Calculated properties

| formula | symmetry | functional | V_zz(Sn) [×10²¹ V/m²] | asymmetry parameter of the electric field gradient at Sn |
|---|---|---|---|---|
| Pd3Sn | Pmmn | DFT (r2SCAN) | 2.62 | 0.54 |